Computed values

- CaCuO₂ in #123: r2SCAN+U maximum on-site magnetic moment 0.55 μ_B, magnetization 0.00 T [observed: ordered moment 0.51 μB (for Cu)]
- In2MoO3 in Pm: DFT (r2SCAN) (remark: the magnetic order is undecided) maximum on-site magnetic moment 0.62 μ_B, magnetization 0.00 T, magnitude of the spin polarization at the Fermi level 0.00 %
- Co₂Mn₂Si₃PN₈ in #81: DFT (r2SCAN) maximum on-site magnetic moment 3.79 μ_B, magnetization 0.00 T, energy gain of the FM state over the most stable alternative spin configuration -182 meV per magnetic atom
- FeRu(BO₃)₂ in #148: r2SCAN+U maximum on-site magnetic moment 4.03 μ_B, magnetization 0.51 T, energy gain of the FM state over the most stable alternative spin configuration 3.4 meV per magnetic atom
- Mn2Ge in Fm-3m: DFT (r2SCAN) maximum on-site magnetic moment 3.98 μ_B, magnetization 0.00 T, energy gain of the FM state over the most stable alternative spin configuration -265 meV per magnetic atom
- Bi₂CuInO₆ in #2: HSE06+D3 maximum on-site magnetic moment 0.72 μ_B, magnetization 0.00 T, energy gain of the FM state over the most stable alternative spin configuration -93 meV per magnetic atom
- Fe₃Ir₄Ga in #229: DFT (r2SCAN) maximum on-site magnetic moment 3.36 μ_B, magnetization 0.00 T, magnitude of the spin polarization at the Fermi level 0.00 %, energy gain of the FM state over the most stable alternative spin configuration -134 meV per magnetic atom
- ScVGe in #129: DFT (r2SCAN) (remark: the magnetic order is undecided) maximum on-site magnetic moment 0.24 μ_B, magnetization 0.14 T, magnitude of the spin polarization at the Fermi level 36 %, energy gain of the FM state over the most stable alternative spin configuration 2.4 meV per magnetic atom
- GeV₂Se₅ in #6: r2SCAN+rVV10 (remark: the magnetic order is undecided) maximum on-site magnetic moment 2.05 μ_B, magnetization 0.26 T, magnitude of the spin polarization at the Fermi level 82 %, energy gain of the FM state over the most stable alternative spin configuration 0.0 meV per magnetic atom
- AgCuFeO₂ClF in #129: r2SCAN+U maximum on-site magnetic moment 3.79 μ_B, magnetization 0.00 T, energy gain of the FM state over the most stable alternative spin configuration -121 meV per magnetic atom
- Ru₂VO₄F₂ in #65: r2SCAN+U (remark: the magnetic order is undecided) maximum on-site magnetic moment 1.58 μ_B, magnetization 0.00 T, magnitude of the spin polarization at the Fermi level 0.00 %, energy gain of the FM state over the most stable alternative spin configuration -3 meV per magnetic atom
- V2FeIr in P42/mmc: DFT (r2SCAN) (remark: the magnetic order is undecided) maximum on-site magnetic moment 2.92 μ_B, magnetization 0.64 T, magnitude of the spin polarization at the Fermi level 19 %, energy gain of the FM state over the most stable alternative spin configuration 2 meV per magnetic atom